compound  space group  theory  remark  energy of formation [eV/atom]
Ca2HfTiO6  P4/mbm  PBEsol  -  -3.33
Cu4Cl2IBr  I-4  r²SCAN  -  -0.45
Nb5Pd  Cmmm  SevenNet-0 (machine-learned potential)  -  -0.11
GaO3Y  R3c  PBEsol  -  -2.80
NbO4P  C2/c  PBEsol  -  -2.13
Mg5S4SnTe2  P3m1  r²SCAN  -  -1.14
K2NbS4V  P-6m2  SevenNet-l3i5 (machine-learned potential)  -  -1.06
ordered AlAs0.8P0.2  I-4  PET-OMAD-S (machine-learned potential)  -  -0.46
HfSe3TeV  Pm  rVV10  -  -0.81
Ag2Au2Sn  C2/c  PET-OMat-S (machine-learned potential)  -  -0.09
CsF6Rb2Y  Fm-3m  PBEsol  -  -3.24
CrCsP2S7  C2  LDA  doubtful: it includes the strain energy of another functional's geometry  -0.66
NbNi7  P-6m2  AM05  doubtful: it includes the strain energy of another functional's geometry  -0.13
As6BiCs3Se12  P-3  HSE06  -  -0.52
LuAlH6  R-3m  PET-OMat-S (machine-learned potential)  -  -0.26
ordered PbSe0.5S0.5  P4/mmm  TPSS  -  -0.58
Cd2MgSe4Zn  P-42m  PBEsol  -  -0.74
CaRh2S6  P-31m  r²SCAN+SOC  -  -0.66
SrNiSn2Ge  I4mm  PET-OMat-S (machine-learned potential)  -  -0.45
ordered FeGa0.2Al0.8  P4/mmm  PBEsol  -  -0.32
AlCo7FeTa3  P3m1  HSE06  doubtful: it includes the strain energy of another functional's geometry  -0.13
ordered Ir3Sn0.5Ge0.5  P4_2/mcm  PBEsol  -  0.02
BiIn2LaTe4  P2/m  PET-OMat-S (machine-learned potential)  -  -0.65
BiO6PbSbSr  F-43m  HSE06  -  -1.56